DFT results

| Crystal | System | Theory | Remark | H − H(separated reactants) at 298 K [kJ mol⁻¹] |
|---|---|---|---|---|
| reactant-side complex (WCl5 + SiF(OSiH3)3 → WCl4F + SiCl(OSiH3)3, gas phase) | doublet; second reactant: a molecular model of a fluoride; surface modeled: silica | r2SCAN-D4//ωB97X-D3(BJ) | not checked against measurements; strong spin-orbit coupling is left out | -33.9 |